1. AgCuSrSi2 (I-4m2, #119): DFT (r2SCAN) colour CIELAB (L*) 68, colour CIELAB (a*) 2, colour CIELAB (b*) -1, colour CIELAB (C*) 2
2. GaCuRuMg (Pmmm, #47): DFT (r2SCAN) colour CIELAB (L*) 70, colour CIELAB (a*) 8, colour CIELAB (b*) 1, colour CIELAB (C*) 8
3. body-centered cubic neodymium: DFT (r2SCAN) colour CIELAB (L*) 80, colour CIELAB (a*) 1, colour CIELAB (b*) 0.00, colour CIELAB (C*) 1
4. Pt5HfAs (P4/mmm, #123): DFT (r2SCAN) colour CIELAB (L*) 79, colour CIELAB (a*) 1, colour CIELAB (b*) -5, colour CIELAB (C*) 6